With transition-state theory on ωB97M-V//r2SCAN+rVV10 with a CCSD(T) cluster correction, we obtain for the reaction GeH4(g) + H* → GeH3* + H2(g) (exchange with a surface group; the molecule's Ge atom gives one of its own H atoms to the leaving group, and takes the surface's) at a surface Si atom that is rebonded to a step on H-covered Si(001)-2×1 with rebonded SB steps (4.73 nm² cell) (remark: not checked against measurements) a log10(rate/s⁻¹) per free site from the gas at 1 Torr, 400 °C of -9.3, a log10(rate/s⁻¹) per free site from the gas at 1 Torr, 600 °C of -5.9, a log10(rate/s⁻¹) per free site from the gas at 1 Torr, 800 °C of -3.8, a log10(rate/s⁻¹) per free site from the gas at 1 Torr, 1000 °C of -2.2, a log10 of the surface reaction rate constant in s⁻¹, starting from the adsorbed state, at 400 °C of -2.3 and a log10 of the surface reaction rate constant in s⁻¹, starting from the adsorbed state, at 600 °C of 1.4.